Calculated properties

Task: estimate the ωB97M-V//r²SCAN+rVV10 result for the etch step *GaF2 + HF(g) → *GaF2-F + H (on 1 P), where F is shared with Ga (HF splitting its H-F bond; once the site has reacted with 2 HF) on bare GaP(110) (1.25 nm² cell) (remark: not checked against measurements).
Answer: adsorption energy before reaction (negative if bound) -0.78 eV and reaction energy with the separated reactants as the zero of energy -1.00 eV

Task: estimate the result of a mean-field microkinetic model on RPBE//rev-vdW-DF2 (worse than guessing on published processes) for thermal ALD of CuAl2 on Al/Cu-terminated θ-CuAl2(101) from Cu(acac)2, then Al(CH3CH(CH2)CH3)3 (doses: 10 Pa for 2 s then 100 Pa for 10 s, with 5 s purges, acac: acetylacetonate) (remark: this model missed its lab check; growth from the precursor alone may be false; the precursor already loosens a ligand as it lands; the model has no sink for the precursor's carbon, so any that stays limits growth; saturation is unsure, as dense layers rebuild the surface; no growth of CuAl2, with solid Al2O3 favoured; that may be false, as this functional puts deposition too far uphill).
Answer: net number of Al atoms deposited per unit area per cycle at 100 °C 0.00 atoms/nm² and net number of Cu atoms deposited per unit area per cycle at 100 °C 0.00 atoms/nm²

Q: What does r²SCAN ΔSCF give for a Ti atom (bonded to 1 H at 2.03 Å, 2 C at 2.10 to 2.11 Å and 2 Al at 2.80 to 2.96 Å; bonded to the added H; 4.1 Å into the electrode from the electrode's other outer plane) at interstitial H (4.1 Å into the electrode from the electrode's outer plane) in a stack of monoclinic HfO2(001) between Ti3AlC(001) electrodes (remark: atoms' shifts narrowly missed their lab check; one small model of the interface; the stack's own moments are left out)?
A: The Fermi-level-referenced Ti 2p3/2 binding energy (calibrated with one measured line) is 454.21 eV and the Ti 2p core-level shift relative to the mean binding energy inside the defect-free electrode is 0.04 eV.

Q: What does r²SCAN with half a core hole give for the mean spectrum of 8 random O atoms in amorphous ternary oxide containing gallium and zinc in a mole ratio of 5 to 1 (defect-free quenched configuration #7, spectral broadening 1 eV, measured ZnO peak used as the energy calibration standard) (remark: not checked against measurements; a learned potential made the glass)?
A: The O K-edge peak absorption cross section (single peak) is 1.10 Mb.

Task: estimate the ωB97M-V/C-PCM//B3LYP-D4 result for the wet-etch step in which HF in water breaks the Si-N bond of the SiCN cluster model SiF<sub>3</sub>-NHSi(CH<sub>3</sub>)<sub>3</sub> (with 3 extra explicit water molecules and 1 M etchant, via an associative route) (remark: this method missed its lab check).
Answer: relative Gibbs energy of the pre-reactive complex (25 °C, separated reactants as zero) 34.6 kJ mol⁻¹, ΔG‡(TS1) relative to separated reactants (Si–F formation + 2 H transfers, 25 °C) 41.3 kJ mol⁻¹, Gibbs free energy of the first intermediate (adduct) relative to the separated reactants at 25 °C 25.1 kJ mol⁻¹, ΔG of the second intermediate vs. separated reactants (adduct, 25 °C) -21.3 kJ mol⁻¹, Gibbs free energy of TS3 (Si-O bond formation) relative to the separated reactants at 25 °C -9.4 kJ mol⁻¹ and ΔG(INT3, adduct) vs. separated reactants at 25 °C -46.8 kJ mol⁻¹

Q: What does harmonic transition-state theory on rev-vdW-DF2 give for the surface reaction H<sub>2</sub>O<sub>2</sub>_ads → OOH_ads + H_ads on Rh(111) with 11.9 × 10¹⁴ cm⁻² of preadsorbed O (1.01 nm² of surface per periodic cell) (remark: this method missed its lab check on clean surfaces' barriers)?
A: The base-10 logarithm of the forward reaction rate constant in s⁻¹ at 200 °C is 2.6, the base-10 logarithm of the forward reaction rate constant in s⁻¹ at 300 °C is 4.4, the base-10 logarithm of the forward reaction rate constant in s⁻¹ at 400 °C is 5.6 and the decadic logarithm of the reactive sticking coefficient at 300 °C in the absence of blocking by the layer is -6.4.

Task: estimate the harmonic transition-state theory on r²SCAN+rVV10//rev-vdW-DF2 result for the reaction CH3CH(CH3)OH* → CH3C(CH3)OH* + H* on Ru(0001) precovered with 1.9 chd per nm² (1.59 nm² cell, chd: 1,3-cyclohexadiene) (remark: the same calculation in rev-vdW-DF2 missed its lab check on clean surfaces' barriers; may be too fast, as any rise to the separated fragments isn't counted).
Answer: base-10 logarithm of the forward reaction rate constant in s⁻¹ at 200 °C 6.0, base-10 logarithm of the forward reaction rate constant in s⁻¹ at 300 °C 7.1 and base-10 logarithm of the forward reaction rate constant in s⁻¹ at 400 °C 7.9

Q: What does ωB97M-V without VV10//ωB97X-D3(BJ) give for gaseous ScCl2(NiPr2) (name: dichloro(diisopropylamido)scandium) (remark: not checked against measurements)?
A: The mean static electronic polarizability volume α′ is 21.4 Å³.

Q: What does PBE0-D3(BJ)//ωB97X-D3(BJ) give for the product complex of the gas-phase ligand exchange Ni(CH2CHCH2)Cp + SiCl(CH3)3 → NiCpCl + Si(CH2CHCH2)(CH3)3 (total electron spin 0) (remark: not checked against measurements)?
A: The ΔH_298 with respect to the isolated reactants is 8.7 kJ mol⁻¹.

Q: What does RPBE-D3//r²SCAN+rVV10 give for SiH<sub>2</sub>I<sub>2</sub> on clean In<sub>0.5</sub>Ga<sub>0.5</sub>As(110) (coverage 0.69 per nm², reacted: split into SiH2I (on As) and I (on In), 1 I-Si bond opened) (remark: the same calculation in r2SCAN+rVV10 missed its lab check; the alloy is an ordered stand-in; other products may be lower)?
A: The energy of reactive adsorption from the gas phase, negative for exothermic adsorption is -1.64 eV.

Task: estimate the PBEsol ΔSCF on HSE06 geometries result for an N atom (bonded to 4 Ga at 1.94 to 1.98 Å; 5.1 Å from the defect's centre; 1.6 Å into the GaN from the interface at the Ga face (0001) of GaN) at an N vacancy (charge +1; 3.5 Å into the Al0.25Ga0.75N from the interface at the Ga face (0001) of GaN) in a stack of epitaxial Al<sub>0.25</sub>Ga<sub>0.75</sub>N on GaN(0001) with no misfit strain relaxation (remark: atoms' shifts narrowly missed their lab check; one small model of the interface; the alloy is an ordered stand-in).
Answer: ΔBE(N 1s) vs. the interior average of defect-free GaN 0.35 eV, N 1s binding energy shift due to initial-state effects, relative to the line averaged over the GaN interior before the defect is introduced 0.39 eV and screening contribution to the N 1s core-level shift, referenced to the average inside the GaN without the defect -0.04 eV

Q: What does ωB97X-D3(BJ) give for the gas-phase ligand exchange NbBr5 + SiH2Cl2 → NbHBr4 + SiHBrCl2?
A: The Nb–Br interatomic distance for the bond that reacts in the first reactant is 2.45 Å, the Mayer bond order of the first reactant's reacting niobium–bromine bond is 1.16, the atomic charge of Nb in the first reactant from Hirshfeld population analysis is 0.61 e, the length of the reacting Si–H bond in the second reactant is 1.47 Å, the second-reactant Mayer bond order for the Si–H bond that undergoes reaction is 0.94 and the q(Si) (Hirshfeld, second reactant) is 0.35 e.